Q: What does r2SCAN with hybrid band edges give for amorphous Sc0.9P0.1O1.6 on GaN (remark: a learned potential made the glass; this method failed a lab check: barrier for electrons)?
A: The conduction band offset (barrier for electrons) is 2.111 eV.

Q: What does r2SCAN+rVV10 give for a rhombohedral Zr₃O(0001)/rock-salt MgO(100) junction (remark: this method failed a lab check: work of separation)?
A: The work of separation W_sep is 1.33 J/m².

Q: What does r²SCAN give for Sn3Hf on amorphous Al2O3 (remark: a learned potential made the glass)?
A: The vacuum WF of the gate electrode with the dielectric removed is 4.289 eV and the work per unit area to separate the interface without relaxation is 0.626 J/m².

Q: What does r²SCAN give for the Zr₂Si/AlAs(001) interface?
A: The interfacial energy is 0.45 J/m².

Task: estimate the r2SCAN+rVV10 result for P-3m1 PdTe2(0001) on Cmc21 Cs2S3(110).
Answer: shortest film–substrate distance 3.34 Å and interfacial dipole shift 1.49 eV

Q: What does r²SCAN give for C substituting for Si at the PdSi(001)/Si(111) interface (1.3 x 10^14 cm^-2) (remark: another sort of site lies lower; an idealized interface; this method failed its lab check)?
A: The barrier height for electrons (ΦB,n) is 0.54 eV and the Schottky barrier height for holes is 0.24 eV.

Q: What does r2SCAN+rVV10 give for Fm-3m Ag(110) on Fm-3m ZrO2(110)?
A: The shortest film–substrate distance is 2.37 Å and the interfacial dipole shift is 0.94 eV.

Task: estimate the r2SCAN+rVV10 result for C2/m TaAs2(20-1) on I-42d CdSiAs2(110) (remark: this method failed a lab check: work of separation).
Answer: work of separation W_sep 1.24 J/m²

Task: estimate the r2SCAN+rVV10 result for P21/c La2SiO5(100) on I4/mmm WSi2(001) (remark: this method missed its lab check).
Answer: total (electronic + ionic) out-of-plane dielectric constant of the film 13.4

Task: estimate the r2SCAN+rVV10 result for an orthorhombic Sr₃Sn₂O₇(001)/monoclinic ScAl₃N₄(010) [wurtzite (11-20)] junction.
Answer: work of separation W_sep 2.11 J/m², shortest film–substrate distance 1.75 Å and interfacial dipole shift 0.00 eV

Task: estimate the r2SCAN+rVV10 with HSE06 band edges result for Fm-3m Na2Se(111) on I-42d CdSiAs2(110).
Answer: valence band offset of Na₂Se with respect to CdSiAs₂ -0.28 eV and conduction band offset of Na₂Se with respect to CdSiAs₂ 1.22 eV

Task: estimate the r2SCAN with HSE06 band edges result for the Lu/GaP(001) interface (remark: this method failed a lab check: a barrier's change between two contacts on one III–V crystal; this method failed a lab check: a barrier's change between two nitrides or other such compounds on Si or Ge).
Answer: electron Schottky barrier 0.78 eV and hole Schottky barrier 1.45 eV